Computed values

compound; space group; system; functional; remark; result
rhombohedral Al₃Ga₃PAs₅; #146; -; PET-OMat-S (machine-learned potential); -; Debye characteristic temperature from elastic data 361.6 K
MnP-type ZrTe; Pnma; (110) surface, 6.7 Å film; HSE; -; calculated energy band gap 0.00 eV
B2 CaPd; -; Nᵢ× defect, 32-atom supercell; r²SCAN; -; maximum host-atom displacement 0.367 Å
Rb2NaMnH6; P-3m1; (11-20) surface, 5.9 Å film; GGA-PBEsol; -; net magnetization 0.20 μB/atom
(11-20) monoclinic HgP₂ surface; #8; 8.3 Å slab; HSE; -; calculated energy band gap 0.00 eV
SrAu11Cu; P-1; -; r2SCAN+D3(BJ)-ATM; doubtful; electronic density of states near the Fermi level (within about 0.4 eV) 0.239 states/eV per atom
trigonal ordered TaMoS₃.₅Te₀.₅; #156; V_Mo× defect (site 2 of 2), 36-atom supercell; r2SCAN+rVV10; -; electronic density of states near the Fermi level (within about 0.4 eV) 0.420 states/eV per atom
monoclinic SnGeS₃; #14; Se_S defect (site 2 of 3), site fraction 1/24; r2SCAN+rVV10; -; "length of lattice vector a 7.323 Å; cell parameter along the b axis 10.05 Å; cell parameter along the c axis 6.898 Å; mean distance between the dopant and its 2 nearest neighbours 2.381 Å; change in cell volume per atom 0.261 %"